Calculated properties

PBEsol gives an ordered MgZr₀.₅Ti₀.₅(110) slab (P4mm) (4.2 Å thick film) an electron work function of 3.55 eV. HSE06 predicts that a Sr₂PdAuIn₄(010) slab (Amm2) (9.1 Å thick film) has an electron work function of 3.49 eV. PBEsol gives a SrMg₄(110) slab (I4/m) (5.1 Å thick film) an electron work function of 3.66 eV. r2SCAN gives a Sc₂ZnGa(110) slab (Fm3̄m) (11.7 Å thick film) an electron work function of 3.99 eV. LDA predicts that the (100) surface of Ti2PtNi2 (P4/mbm) (6.7 Å film) has an electron work function of 3.68 eV. HSE06 gives a Rh₃BSn(100) slab (P4/mbm) (11.4 Å thick film) an electron work function of 4.26 eV. optPBE-vdW gives the (0001) surface plane of gold (Au) (R3̄m) (21.4 Å thick film) (remark: doubtful) an electron work function of 5.40 eV. Measurements on Au (Fm-3m) find a work function of 5.3 eV (approximate). PBEsol predicts that a (112̄0) thin film of LaScP₂ (~12 Å thick, indexed on the ordered crystal's axes) has an electron work function of 3.65 eV. LDA predicts that a (100) film of HfPtPd2 (about 10 Å thick ({110} on the underlying tetragonal axes), with Ag for the outermost Pd) has an electron work function of 4.51 eV. HSE06 gives a Nb₄N₅(100) slab (I4/m) (10.2 Å thick film) an electron work function of 2.99 eV. v2-sregTM gives a SrNiSiN(100) slab (P4/nmm) (7.5 Å thick film) an electron work function of 3.00 eV. LDA predicts that an ordered InP₀.₅Sb₀.₅(110) slab (Amm2) (9.1 Å thick film) has an electron work function of 4.59 eV. r2SCAN gives the (100) surface of La4BBrCl4 (C2/m) (8.6 Å film) an electron work function of 2.76 eV. optB88-vdW gives an ultrathin sheet of MoReS₄ (Pc) (2 layers thick) an electron work function of 4.58 eV. LDA predicts that an ultrathin sheet of InVCGe (remark: doubtful) has an electron work function of 4.14 eV. r2SCAN gives a Ti₅Nb(010) slab (Amm2) (4.9 Å thick film) an electron work function of 3.41 eV. r2SCAN+SOC predicts that a MgPtIn(100) slab (I4mm) (12.1 Å thick film) has an electron work function of 4.01 eV. r2SCAN predicts that a Co₅Pt₆Cu(010) slab (Cmmm) (5.7 Å thick film) has an electron work function of 5.10 eV. SG4 gives a Ti₈Ta₆Al(0001) slab (R3̄) (11.2 Å thick film) an electron work function of 3.40 eV. r2SCAN+rVV10 predicts that a LiMgPtSb(110) slab (F4̄3m) (4.6 Å thick film) has an electron work function of 3.55 eV. WC gives an Y₅CuIn₄(110) slab (P4/mmm) (9.9 Å thick film) an electron work function of 2.97 eV. r2SCAN+D3(BJ) predicts that the (100) surface plane of indium monobismuthide (InBi) (P4/nmm) (9.8 Å thick film) has an electron work function of 4.03 eV. r2SCAN predicts that a CoCu₄Al₅(100) slab (C2/m) (5.0 Å thick film) has an electron work function of 3.95 eV. LDA predicts that a WIr₂Ga(110) slab (P4/mmm) (6.0 Å thick film) has an electron work function of 4.89 eV.